Calculations on Pb$_{8}$Te(001) [#139] (10.0 Å thick film) with r2SCAN+SOC yield a calculated VBM–CBM gap of 0.00 eV.
Calculations on rock salt NbC [#225] with HSE yield a mean density of states in a window of roughly ±0.4 eV centred on E$_{F}$ of 0.316 states/eV per atom.
Calculations on a substitutional Pt impurity at the Cu site in chalcopyrite CuBSe$_{2}$ (1 of 10 replaced) with r2SCAN0 yield a calculated HOMO-LUMO gap of 1.679 eV, a net μ$_{spin}$ per cell of 1 μ_B and a highest spin magnetic moment among all atomic sites of 0.499 μ_B.
With r2SCAN+rVV10, we obtain for Fe substituting for Al in In2Al2P3As [Cmm2] (1 in 8) a net μ$_{spin}$ per cell of 5 μ_B and a highest spin magnetic moment among all atomic sites of 3.587 μ_B.
Calculations on NbTiZrN$_{3}$(010) [#15] (4.7 Å thick film) with r²SCAN yield a specific surface energy of 2.61 J m⁻².
With MS-PBEl, we obtain for Pt$_{4}$Fe(10-11) [#166] (9.4 Å thick film) a mean density of states in a window of roughly ±0.2 eV centred on E$_{F}$ of 1.159 states/eV per atom, a spin polarization near the Fermi level of -6.46 % and a highest spin magnetic moment among all atomic sites of 3.302 μ_B.
With r2SCAN+D4, we obtain for a substitutional P impurity at the S site (1-fold site) in BiSbOS$_{2}$ [#129] (doped with 25% phosphorus) (remark: doubtful: the moment doesn't fit the electron count, so bands are partly filled on this k-mesh) a net μ$_{spin}$ per cell of 0.673 μ_B and a highest spin magnetic moment among all atomic sites of 0.302 μ_B.
With GGA-PBEsol, we obtain for Sc$_{6}$N$_{5}$ [#12] a mean density of states in a window of roughly ±0.4 eV centred on E$_{F}$ of 0.245 states/eV per atom.